Simulation summary

AM05+SOC gives TiCrNiAl in F-43m (-2.4% uniaxial strain along [001]) an average DOS within approximately ±0.2 eV of the Fermi level of 1.774 states/eV per atom, a maximum spin magnetic moment on a single atom of 1.599 Bohr magnetons and a maximum absolute site-resolved orbital moment m_orb of 0.020 Bohr magnetons.
r²SCAN+D3(BJ) predicts that trigonal C4NbSiTi2 in P3m1, no. 156 has an average DOS within approximately ±0.2 eV of the Fermi level of 0.435 states/eV per atom.
SCAN gives WC-type ruthenium monoboride ((10-10) plane strained biaxially by +1%) an average DOS within approximately ±0.2 eV of the Fermi level of 0.246 states/eV per atom, an average Fermi velocity of 7.212 10⁵ m/s, a strain energy per atom of 4.446 meV/atom and a mean in-plane stress (negative in compression) of 7.157 GPa.
HISS gives orthorhombic Hf3InMn2 in Cmmm, no. 65 (remark: doubtful: a missing or small moment may come from starting with too little spin, or none) an average DOS within approximately ±0.2 eV of the Fermi level of 0.487 states/eV per atom.
DFT (LDA) gives cubic Rh3Sb in Pm-3m, no. 221 an average DOS within approximately ±0.2 eV of the Fermi level of 0.610 states/eV per atom and an average Fermi velocity of 3.226 10⁵ m/s.
OFR2 predicts that CrCo3 in Pm-3m has an average DOS within approximately ±0.2 eV of the Fermi level of 1.427 states/eV per atom and an average Fermi velocity of 2.141 10⁵ m/s.
HSEsol predicts that NiAlGe in F-43m (+2.4% uniaxial strain along [110], other dimensions held) has an average DOS within approximately ±0.2 eV of the Fermi level of 0.269 states/eV per atom, an average Fermi velocity of 11.08 10⁵ m/s, a strain energy per atom of 5.368 meV/atom and an applied uniaxial stress (σ > 0 for tension) of 5.204 GPa.
DFT-HSE06 gives rhombohedral C2NbW2 in R-3m, no. 166 an average DOS within approximately ±0.2 eV of the Fermi level of 0.314 states/eV per atom, a G_VRH of 164.0 GPa, a Young's modulus (Voigt–Reuss–Hill average) of 424.1 GPa, a C11 of 610.3 GPa, a C12 of 194.8 GPa and a C13 of 222.1 GPa.
DFT-r2SCAN gives tetragonal LaNiSb2 in P4/nmm, no. 129 ((110) plane strained biaxially by -0.5%) an average DOS within approximately ±0.2 eV of the Fermi level of 0.627 states/eV per atom, a strain energy per atom of 0.472 meV/atom and a mean in-plane stress (negative in compression) of -0.632 GPa.
r²SCAN+SOC predicts that Ba2Zn2SiGe in P-6m2 has an average DOS within approximately ±0.2 eV of the Fermi level of 0.212 states/eV per atom.
MS-PBEl gives orthorhombic AlHf2Si2 in Immm, no. 71 an average DOS within approximately ±0.2 eV of the Fermi level of 0.393 states/eV per atom.
DFT-r2SCAN predicts that trigonal AlAsB3Sb3 in P3m1, no. 156 has an average DOS within approximately ±0.2 eV of the Fermi level of 0.142 states/eV per atom.
DFT-PBEsol predicts that orthorhombic copper germanium sulfide in Imm2, no. 44 (+1.2% strain applied along the [001] axis) has an average DOS within approximately ±0.2 eV of the Fermi level of 0.092 states/eV per atom, a strain energy per atom of 0.451 meV/atom and an applied uniaxial stress (σ > 0 for tension) of 0.685 GPa.
v2-sregTM gives tetragonal Al4FeMn3 in P4/mmm, no. 123 ((110) plane strained biaxially by +3%) an average DOS within approximately ±0.2 eV of the Fermi level of 0.701 states/eV per atom, a spin polarization around the Fermi energy of -29.86 % and a maximum spin magnetic moment on a single atom of 2.291 Bohr magnetons.
DFT-PBEsol predicts that GaAl4NAs4 in Imm2 (at 6 GPa) has an average DOS within approximately ±0.2 eV of the Fermi level of 0.027 states/eV per atom.
r²SCAN+rVV10 gives hexagonal CuIn2IrMg4 in P-6m2, no. 187 an average DOS within approximately ±0.2 eV of the Fermi level of 0.346 states/eV per atom.